formula, symmetry, system, method, result
ordered Ga0.25Al0.75P0.25As0.75, Cm, biaxially strained by -1.5% in the (010) plane, vdW-DF2, E_strain 4.723 meV per atom; mean biaxial stress (tension positive) -2.081 GPa
AlAuS2, I-42d, -, PBEsol+SOC, hole conductivity effective mass (directional harmonic mean) 0.464 m₀
MgZrPdAl, F-43m, -, PET-OMat-S (machine-learned potential), bulk modulus B 99 GPa
GaNi2Y, R-3m, -, r2SCAN meta-GGA, ΔEf -0.5 eV per atom
BaRu2Sb2, I4/mmm, -, r2SCAN meta-GGA, ρλ along the c-axis 25.81 10⁻¹⁶ Ω m²
Sn3HfS7Se, P3m1, -, rVV10, hole conductivity effective mass (directional harmonic mean) 0.532 m₀; polycrystalline shear modulus in the Voigt-Reuss-Hill approximation 21.28 GPa; Hill-averaged Young's modulus 53.50 GPa; elastic constant C11 118.5 GPa; elastic constant C12 31.01 GPa
ordered Mg0.75Zn0.25O, R-3m, "+1.6% uniaxial deformation along [1-100], cell otherwise fixed", DFT (PBEsol), lowest zone-center optical phonon frequency (negative if imaginary) 117.8 cm⁻¹
In2AgAsSe2, I-4m2, -, MS0, ΔEf -0.4 eV per atom
PdPtRuTa, Pmmm, -, SCAN, DOS near EF (about ±0.2 eV) 0.631 states/eV per atom; ⟨vF⟩ 3.565 10⁵ m/s
Zn2Au8ScHf, P-1, -, r2SCAN meta-GGA, ΔEf -0.5 eV per atom
Ti4AgInN2, P-6m2, -, PET-OMat-S (machine-learned potential), volume 14 Å3/atom
Sc2CS, R3m, biaxially strained by +1% in the (0001) plane, DFT (PBEsol), E_strain 2.536 meV per atom; mean biaxial stress (tension positive) 2.958 GPa
ordered AlP0.6As0.2Sb0.2, R3m, -, r2SCAN meta-GGA, hole conductivity effective mass (directional harmonic mean) 0.294 m₀
oxygen (O), P42/mnm, -, rMGGAC, max. atomic spin moment ms 0.832 μB
Al5As2Sb3, R3m, -, r²SCAN-L, average electron effective mass 0.13 m₀
BaPdLiGa, R3m, -, r2SCAN meta-GGA, volumetric mass density 5.422 g cm⁻³; average nearest-neighbor distance 2.731 angstrom; a 4.484 angstrom; lattice constant c 16.91 angstrom; average of the 6 shortest interatomic distances from the Li site 2.671 angstrom